Computed values

Na3Si2B6 [#164]
functional: r²SCAN
density: 2.14 g/cm3
energy above the convex hull of competing phases: 27 meV/atom
energy of cohesion: 4.63 eV per atom

Ba4Sb6O19 [#197]
functional: r²SCAN
density: 6.02 g/cm3
energy above the convex hull of competing phases: -2 meV/atom
energy of cohesion: 4.82 eV per atom

Ni2In3 [#164]
functional: r²SCAN
density: 8.72 g/cm3
energy above the convex hull of competing phases: -20 meV/atom
energy of cohesion: 3.52 eV per atom
electronic DOS g(E_F): 0.31 per eV per atom

Pb2ZnSeF4 [#44]
functional: r²SCAN
density: 6.99 g/cm3
energy above the convex hull of competing phases: 23 meV/atom
energy of cohesion: 3.75 eV per atom

SrO [P-3m1]
functional: r²SCAN
density: 5.02 g/cm3
energy above the convex hull of competing phases: 28 meV/atom
energy of cohesion: 5.26 eV per atom
expt.: SrO (Fm-3m): cohesive energy = 1002 kJ/mol (heats of formation); SrO (cubic, Fm-3m): density = 5.1 g/cm³ (298 K)

BaMgPt [#129]
functional: r²SCAN
density: 7.27 g/cm3
energy above the convex hull of competing phases: -20 meV/atom
energy of cohesion: 3.90 eV per atom
electronic DOS g(E_F): 0.28 per eV per atom

Ni5Nb3O12 [#146]
functional: r²SCAN
density: 6.00 g/cm3
energy above the convex hull of competing phases: 86 meV/atom
energy of cohesion: 5.82 eV per atom
electronic DOS g(E_F): 0.23 per eV per atom

Hf3MnHg2 [#129]
functional: r²SCAN
density: 13.62 g/cm3
energy above the convex hull of competing phases: 47 meV/atom
energy of cohesion: 3.98 eV per atom
electronic DOS g(E_F): 0.64 per eV per atom

KVN2 [#15]
functional: r2SCAN+rVV10
density: 2.65 g/cm3
energy above the convex hull of competing phases: 177 meV/atom
energy of cohesion: 4.67 eV per atom

W(AsO3)(AsO4) [P3]
functional: r2SCAN+U
density: 5.00 g/cm3
energy above the convex hull of competing phases: 49 meV/atom

Ba4Y2O5 [#123]
functional: r2SCAN+rVV10
density: 4.48 g/cm3
energy of cohesion: 5.69 eV per atom
electronic DOS g(E_F): 0.174 per eV per atom

Cd9Te7Se2 [#115]
functional: r2SCAN+rVV10
density: 5.73 g/cm3
energy above the convex hull of competing phases: 44 meV/atom
energy of cohesion: 2.46 eV per atom

Ni3CuN [Pm-3m]
functional: r²SCAN
density: 8.30 g/cm3
energy above the convex hull of competing phases: -16 meV/atom
energy of cohesion: 4.55 eV per atom
electronic DOS g(E_F): 0.65 per eV per atom

AgPHSF [P21/c]
functional: r²SCAN
density: 3.66 g/cm3
energy above the convex hull of competing phases: 58 meV/atom
energy of cohesion: 3.25 eV per atom

Ir11AgSn10Te2 [#164]
functional: r²SCAN
density: 12.67 g/cm3
energy above the convex hull of competing phases: 59 meV/atom
energy of cohesion: 5.14 eV per atom
electronic DOS g(E_F): 0.41 per eV per atom

SrLaAlTiO6 [#82]
functional: r²SCAN
density: 5.80 g/cm3
energy of cohesion: 6.63 eV per atom

TlY(C2O4)2·4H2O [#88]
functional: r²SCAN
density: 3.00 g/cm3
energy above the convex hull of competing phases: 35 meV/atom
energy of cohesion: 4.85 eV per atom

K3AuO2 [#15]
functional: r²SCAN
density: 4.19 g/cm3
energy of cohesion: 3.08 eV per atom

Nb5Ge4 [#62]
functional: r²SCAN
density: 8.32 g/cm3
energy above the convex hull of competing phases: 49 meV/atom
energy of cohesion: 5.75 eV per atom
electronic DOS g(E_F): 0.57 per eV per atom

RbY7Te20 [C2221]
functional: r2SCAN+rVV10
density: 6.06 g/cm3
energy above the convex hull of competing phases: 19 meV/atom
energy of cohesion: 4.05 eV per atom

GdCu8Mg3SbSi4Te3Se12 [#6]
functional: r²SCAN
density: 5.12 g/cm3
energy above the convex hull of competing phases: 111 meV/atom
energy of cohesion: 3.64 eV per atom

YTa3N6 [P21/m]
functional: r²SCAN
density: 10.47 g/cm3
energy above the convex hull of competing phases: 58 meV/atom
energy of cohesion: 7.05 eV per atom

LiEr3Ir2 [#164]
functional: r²SCAN
density: 12.52 g/cm3
energy above the convex hull of competing phases: 3 meV/atom
electronic DOS g(E_F): 0.45 per eV per atom

NaB4C2N3 [C2/c]
functional: r²SCAN
density: 1.90 g/cm3
energy above the convex hull of competing phases: 15 meV/atom
energy of cohesion: 6.43 eV per atom

SrSnAs2 [I4/mcm]
functional: r2SCAN+rVV10
density: 5.72 g/cm3
energy above the convex hull of competing phases: 25 meV/atom
energy of cohesion: 3.63 eV per atom

TaW4 [#87]
functional: PBEsol
density: 19.02 g/cm3
energy above the convex hull of competing phases: 2 meV/atom
electronic DOS g(E_F): 0.36 per eV per atom

Pd16Se7 [#217]
functional: PBEsol
density: 9.84 g/cm3
energy above the convex hull of competing phases: 113 meV/atom
electronic DOS g(E_F): 0.45 per eV per atom

ordered Li2BaGe0.8Si0.2O4 [#82]
functional: r²SCAN
density: 4.50 g/cm3
energy above the convex hull of competing phases: 35 meV/atom
energy of cohesion: 5.03 eV per atom

LiSm4Ni [#216]
functional: r²SCAN
density: 6.77 g/cm3
electronic DOS g(E_F): 0.99 per eV per atom

Hf2Te [#129]
functional: r2SCAN+rVV10
density: 10.99 g/cm3
energy above the convex hull of competing phases: 15 meV/atom
energy of cohesion: 5.87 eV per atom
electronic DOS g(E_F): 0.58 per eV per atom

ordered Hg0.5Cd1.5Ta2O7 [#53]
functional: HSE06
density: 8.74 g/cm3
energy above the convex hull of competing phases: -3 meV/atom

MgSnN2 (magnesium tin nitride) [#115]
functional: r2SCAN+rVV10
density: 5.15 g/cm3
energy above the convex hull of competing phases: 29 meV/atom
energy of cohesion: 4.25 eV per atom